| Crystal | Theory | Remark | Bond dissociation energy at 0 K [eV] |
|---|---|---|---|
| gas-phase dissociation Mo(NtBu)2(NMe2) → Mo(NtBu)2 + NMe2 | B2GP-PLYP-D3(BJ)//ωB97X-D3(BJ) | not checked against measurements; a ground state's spin is unsure | 3.84 |
| Rh(CO)3 + NO dissociation channel of the isolated Rh(CO)3(NO) molecule | B2GP-PLYP-D3(BJ)//ωB97X-D3(BJ) | not checked against measurements | 2.32 |
| cleavage of the TeOBr2–O bond in gas-phase TeO2Br2 | ωB97M-V//ωB97X-D3(BJ) | not checked against measurements | 1.96 |
| gas-phase dissociation SnMe(OH) → Sn(OH) + CH3 | CCSD(T)//ωB97X-D3(BJ) | not checked against measurements | 2.47 |